Computed values

| compound | symmetry | system | functional | remark | surface energy [J/m²] | lab value |
|---|---|---|---|---|---|---|
| Pb15RhS32 | P1 | (1-11) surface | DFT (r2SCAN) | - | 0.3 | - |
| Hg$_{4}$Ti$_{6}$Ta$_{4}$O$_{25}$ (100) | #2 | - | DFT (r2SCAN) | perhaps lowered by a distortion | 0.6 | - |
| Mn$_{2}$Ni$_{3}$In (10$\bar{1}$4) | #164 | - | DFT (r2SCAN) | - | 1.6 | - |
| Pb$_{2}$HfO$_{6}$ (110) | #13 | - | DFT (r2SCAN) | - | 1.2 | - |
| La$_{2}$NS (100) | #227 | - | DFT (r2SCAN) | - | 0.7 | - |
| SiO$_{2}$ (110) | #36 | a different cut | r2SCAN+rVV10 | may be polar | 1.7 | SiO2 (phase not stated): mean surface energy = 0.287 J/m² (surface free energy in vacuo) |
| LaO (10$\bar{1}$3) | #156 | - | DFT (r2SCAN) | - | 1.0 | - |
| H$_{2}$SiCO (100) | #83 | - | r2SCAN+rVV10 | - | 0.1 | - |
| Sc$_{2}$PN (21$\bar{3}$0) | #194 | - | DFT (r2SCAN) | - | 1.2 | - |
| Nd3CuSiS7 | P63 | (10-11) surface | DFT (r2SCAN) | may be polar | 0.8 | - |
| RuTeS (110) | #198 | - | r2SCAN+rVV10 | - | 1.4 | - |
| Rh$_{5}$Bi$_{8}$ (100) | #10 | - | r2SCAN+rVV10 | - | 0.4 | - |
| LaIr2Si2 | I4/mmm | (103) surface | DFT (PBEsol) | - | 1.7 | - |
| Sc$_{17}$Ti$_{4}$Ta$_{4}$C$_{21}$ (101) | #2 | - | DFT (r2SCAN) | - | 1.8 | - |
| SrLa$_{7}$GaAl$_{7}$O$_{24}$ (01$\bar{1}$2) | #146 | - | DFT (r2SCAN) | - | 1.5 | - |
| LuAuAl2 | P4/mmm | (221) surface | DFT (PBEsol) | - | 1.3 | - |
| Ba2InBi2F | P212121 | (102) surface | r2SCAN+rVV10 | - | 0.6 | - |
| Sm$_{4}$Re$_{3}$Al$_{5}$ (310) | #20 | - | DFT (r2SCAN) | - | 1.5 | - |
| Sc$_{2}$Fe$_{2}$RuAl (112) | #63 | - | DFT (r2SCAN) | - | 1.9 | - |
| Zr15Ag2Hg2Sb | P42/m | (310) surface | r2SCAN+rVV10 | - | 2.1 | - |
| orthorhombic CaGe$_{2}$O$_{5}$ (010) | - | - | DFT (r2SCAN) | - | 1.4 | - |
| PdAsO$_{4}$ (10$\bar{1}$) | #10 | - | DFT (r2SCAN) | - | 0.4 | - |
| Au$_{2}$TiAl (331) | #225 | - | DFT (r2SCAN) | - | 1.3 | - |
| Ta$_{2}$Zn$_{2}$N (0001) | #164 | - | DFT (r2SCAN) | - | 1.4 | - |